Simulation summary

Task: estimate the GGA-PBEsol result for Ti4Zn3Al in No. 47.
Answer: modulus of rigidity (G) 48 GPa and Young's modulus (Y) 126 GPa

Q: What does r²SCAN give for MnPd2Cu5 in Pbam?
A: The modulus of rigidity (G) is 61 GPa and the Young's modulus (Y) is 161 GPa.

Task: estimate the GGA-PBEsol result for Co24Pt5 in No. 217.
Answer: modulus of rigidity (G) 81 GPa and Young's modulus (Y) 218 GPa

Q: What does r²SCAN give for Mg2SnSiN4 in No. 121?
A: The modulus of rigidity (G) is 87 GPa and the Young's modulus (Y) is 221 GPa.

Task: estimate the GGA-PBEsol result for Nb4AlC2 in P63/mmc.
Answer: modulus of rigidity (G) 111 GPa and Young's modulus (Y) 282 GPa

Task: estimate the r²SCAN result for PrZn2Ga2 in No. 139.
Answer: modulus of rigidity (G) 53 GPa and Young's modulus (Y) 132 GPa

Q: What does r²SCAN+rVV10 give for CdGa2SnAs4 in No. 121?
A: The modulus of rigidity (G) is 34 GPa and the Young's modulus (Y) is 87 GPa.

Q: What does r²SCAN+rVV10 give for NiAsSe in No. 198?
A: The modulus of rigidity (G) is 65 GPa and the Young's modulus (Y) is 164 GPa.

Q: What does r²SCAN give for Y5SiS4 in No. 87?
A: The modulus of rigidity (G) is 57 GPa and the Young's modulus (Y) is 141 GPa.

Task: estimate the r²SCAN result for ZrRhGe in No. 62.
Answer: modulus of rigidity (G) 87 GPa and Young's modulus (Y) 224 GPa

Q: What does r²SCAN give for Hf4TaN5 in I4/m?
A: The modulus of rigidity (G) is 159 GPa and the Young's modulus (Y) is 405 GPa.

Task: estimate the r²SCAN+rVV10 result for In3AsSe2S in No. 8.
Answer: modulus of rigidity (G) 16 GPa and Young's modulus (Y) 42 GPa

Task: estimate the r²SCAN result for CdIn7 in No. 225.
Answer: modulus of rigidity (G) 4 GPa and Young's modulus (Y) 13 GPa

Task: estimate the r²SCAN result for V3W5 in P4/mmm.
Answer: modulus of rigidity (G) 99 GPa and Young's modulus (Y) 266 GPa

Task: estimate the r²SCAN result for LaMgB5O10 in No. 14.
Answer: modulus of rigidity (G) 80 GPa and Young's modulus (Y) 204 GPa

Task: estimate the r²SCAN result for Sc6AsS5 in No. 12.
Answer: modulus of rigidity (G) 60 GPa and Young's modulus (Y) 150 GPa

Task: estimate the r²SCAN result for CaNi4In6 in No. 121.
Answer: modulus of rigidity (G) 48 GPa and Young's modulus (Y) 121 GPa

Q: What does r²SCAN+rVV10 give for half-Heusler HfCoBi in F-43m?
A: The modulus of rigidity (G) is 76 GPa and the Young's modulus (Y) is 193 GPa.

Q: What does r²SCAN+rVV10 give for RbIn2As2 in C2/m?
A: The modulus of rigidity (G) is 14 GPa and the Young's modulus (Y) is 36 GPa.

Q: What does r²SCAN give for MnBO3 in No. 15?
A: The modulus of rigidity (G) is 80 GPa and the Young's modulus (Y) is 206 GPa.

Q: What does GGA-PBEsol give for Y3RuGe2 in No. 62?
A: The modulus of rigidity (G) is 39 GPa and the Young's modulus (Y) is 101 GPa.

Task: estimate the r²SCAN result for Mg3In2S6 in No. 146.
Answer: modulus of rigidity (G) 17 GPa and Young's modulus (Y) 45 GPa

Q: What does r²SCAN give for Y2Ir9B6 in No. 191?
A: The modulus of rigidity (G) is 139 GPa and the Young's modulus (Y) is 352 GPa.

Q: What does LDA give for chalcopyrite CuAlS2 in No. 122?
A: The modulus of rigidity (G) is 39 GPa and the Young's modulus (Y) is 103 GPa.

Q: What does r²SCAN+rVV10 give for β-PbO?
A: The modulus of rigidity (G) is 15 GPa and the Young's modulus (Y) is 38 GPa.

Q: What does r²SCAN+rVV10 give for ordered GaSb0.75As0.25 in No. 160?
A: The modulus of rigidity (G) is 36 GPa and the Young's modulus (Y) is 91 GPa.

Task: estimate the GGA-PBEsol result for CaAuGa in No. 62.
Answer: modulus of rigidity (G) 29 GPa and Young's modulus (Y) 77 GPa

Q: What does r²SCAN give for CsMg4P3 in No. 123?
A: The modulus of rigidity (G) is 22 GPa and the Young's modulus (Y) is 54 GPa.

Q: What does r²SCAN give for InGa7N8 in Cm?
A: The modulus of rigidity (G) is 102 GPa and the Young's modulus (Y) is 260 GPa.

Q: What does r²SCAN give for Li8CaZn4 in No. 139?
A: The modulus of rigidity (G) is 14 GPa and the Young's modulus (Y) is 36 GPa.

Task: estimate the r²SCAN+rVV10 result for MgHgSe2 in P-4m2.
Answer: modulus of rigidity (G) 14 GPa and Young's modulus (Y) 40 GPa

Task: estimate the r²SCAN+rVV10 result for NiSbAs in No. 31.
Answer: modulus of rigidity (G) 56 GPa and Young's modulus (Y) 143 GPa